compound, symmetry, case, theory, remark, result
"Te in place of Cu at a Σ5 symmetric tilt grain boundary in FCC Cu (boundary plane (310), tilt axis [001])", -, "one Te atom per 0.20 nm² of GB area, tension normal to the GB at 0 K, lateral lattice parameters fixed, 40-site bicrystal, minimum width 3.6 Å, GB spacing 12 Å", RPBE, not checked against measurements; usually a few % past an instability, "ideal tensile strength (ITS, max. normal stress) 9.1 GPa"
BaTiO3, P4mm, "tetragonal perovskite structure, in tension along [100], other stresses relaxed", HSE06 on r2SCAN geometries, "the same calculation in r2SCAN missed its lab check; in r2SCAN the structure is unstable, or nearly so, even before it's strained; earlier instabilities weren't tested", ideal tensile strength estimated at the r2SCAN peak strain 20.6 GPa
Si, Fd-3m, "ordered alloy with B on 1 of 32 Si sites, neutral Si31B cell of symmetry I-43m, in tension along [111], other stresses relaxed", DFT-PBEsol, not checked against measurements; earlier instabilities weren't tested, "ideal tensile strength (ITS, first local maximum in true stress) 21.2 GPa; engineering strain at the peak of the tensile stress–strain curve 18.7 %; change in ideal tensile strength relative to the pure host 4.9 %"
GaN, P63mc, "WZ, [2-1-10] tension, other σij = 0", RPBE, the same calculation in r2SCAN missed its lab check, "ideal tensile strength (ITS, first local maximum in true stress) 32.6 GPa"
GaAs, F-43m, "tensile loading in the [210] direction, uniaxial stress state", HSE06 on r2SCAN geometries, "the same calculation in r2SCAN missed its lab check; a rough estimate, from a coarse k-mesh", ideal tensile strength estimated at the r2SCAN peak strain 15.1 GPa
AlN, P63mc, "hexagonal wurtzite, hydrostatic pressure held at 8 GPa, stretched along [0001], other stresses kept at their hydrostatic values, stress and strain zeroed after pressurization", HSE06 on r2SCAN geometries, not checked against measurements, ideal tensile strength estimated at the r2SCAN peak strain 52.7 GPa
SiC, P63mc, "4H, tensile loading ∥ [10-10], uniaxial stress state", DFT-r2SCAN, this method missed its lab check, "ideal tensile strength (ITS, first local maximum in true stress) 53.5 GPa; theoretical strength as a fraction of the modulus of elasticity E 0.106"
Ru, P63/mmc, "pulled along [0001] under a steady isostatic pressure of 8 GPa, otherwise free to deform, stress and strain zeroed after pressurization", DFT-PBEsol, not checked against measurements; in r2SCAN an instability sets in before the peak, "ideal tensile strength (ITS, first local maximum in true stress) 60.7 GPa; engineering strain at the peak of the tensile stress–strain curve 17.5 %"
Mo, Im-3m, "tensile loading in the [110] direction, uniaxial stress state", DFT-PBEsol, the same calculation in r2SCAN missed its lab check; in r2SCAN an instability sets in before the peak, "ideal tensile strength (ITS, first local maximum in true stress) 44.9 GPa"
InP, F-43m, "under a constant hydrostatic tension of 2 GPa, in tension along [111], other stresses relaxed, stress and strain counted from the hydrostatic state", DFT-PBEsol, not checked against measurements, "ideal tensile strength (ITS, first local maximum in true stress) 10.1 GPa; engineering strain at the peak of the tensile stress–strain curve 15 %"
Ge, Fd-3m, "periodically ordered alloy containing 1 Sn_Ge per 2 Ge lattice sites, F-43m GeSn cell, zero net charge, [111] tensile loading, transverse and shear stresses relaxed", DFT-PBEsol, not checked against measurements; earlier instabilities weren't tested, "ideal tensile strength (ITS, first local maximum in true stress) 10.2 GPa; engineering strain at the peak of the tensile stress–strain curve 20 %; change in ideal tensile strength relative to the pure host -25.1 %"
W, Im-3m, "tensile loading in the [211] direction, uniaxial stress state", DFT-r2SCAN, this method missed its lab check, "ideal tensile strength (ITS, first local maximum in true stress) 32.1 GPa; theoretical strength as a fraction of the modulus of elasticity E 0.077"
SiO2, P3121, "α-quartz structure, uniaxial tension along [0001], all other stress components relaxed", HSE06 on r2SCAN geometries, the same calculation in r2SCAN missed its lab check; in r2SCAN an instability sets in before the peak, ideal tensile strength estimated at the r2SCAN peak strain 84.8 GPa
Au, Fm-3m, "tensile loading in the [100] direction, uniaxial stress state", RPBE, the same calculation in r2SCAN missed its lab check; in r2SCAN an instability sets in before the peak, "ideal tensile strength (ITS, first local maximum in true stress) 10.1 GPa"
LiNbO3, R3c, "LiNbO3 prototype, [10-10] tensile loading, all other stresses zero", RPBE, the same calculation in r2SCAN missed its lab check; the functionals may not fail in the same way, "ideal tensile strength (ITS, first local maximum in true stress) 4.10 GPa"
a perfect crystal of C11b WSi2, -, "pulled normal to (101) at 0 K with the lateral lattice held and no shear, in its smallest cell, which allows no slip", RPBE, not checked against measurements, "ideal tensile strength (ITS, max. normal stress) 39.6 GPa"
"Ga in place of Al at a Σ5 symmetric tilt grain boundary in FCC Al (boundary plane (210), tilt axis [001])", -, "one Ga atom per 0.18 nm² of GB area, tension normal to the GB at 0 K, lateral lattice parameters fixed, 32-site bicrystal, minimum width 4.0 Å, GB spacing 15 Å", DFT-r2SCAN, not checked against measurements; usually a few % past an instability, "ideal tensile strength (ITS, max. normal stress) 8.3 GPa"
NiAl, Pm-3m, "pulled along [100] under a steady isostatic pressure of 4 GPa, otherwise free to deform, stress and strain zeroed after pressurization", RPBE, not checked against measurements; in r2SCAN an instability sets in before the peak, "ideal tensile strength (ITS, first local maximum in true stress) 40.4 GPa; engineering strain at the peak of the tensile stress–strain curve 60 %"
ZnO, P63mc, "WZ, [10-10] tension, other σij = 0", HSE06 on r2SCAN geometries, the same calculation in r2SCAN missed its lab check, ideal tensile strength estimated at the r2SCAN peak strain 20.2 GPa
LiTaO3, R3c, "LiNbO3 prototype, [10-10] tensile loading, all other stresses zero", DFT-r2SCAN, this method missed its lab check, "ideal tensile strength (ITS, first local maximum in true stress) 13.4 GPa; theoretical strength as a fraction of the modulus of elasticity E 0.062"
Co, P63/mmc, "pulled along [2-1-10] under a steady isostatic pressure of 8 GPa, otherwise free to deform, stress and strain zeroed after pressurization", RPBE, not checked against measurements; the functionals may not fail in the same way, "ideal tensile strength (ITS, first local maximum in true stress) 10.6 GPa; engineering strain at the peak of the tensile stress–strain curve 7.5 %"
TaN, P-6m2, "WC-type structure, under a constant hydrostatic pressure of 8 GPa, in tension along [0001], other stresses relaxed, stress and strain counted from the hydrostatic state", DFT-PBEsol, not checked against measurements; in r2SCAN an instability sets in before the peak, "ideal tensile strength (ITS, first local maximum in true stress) 128.4 GPa; engineering strain at the peak of the tensile stress–strain curve 32.5 %"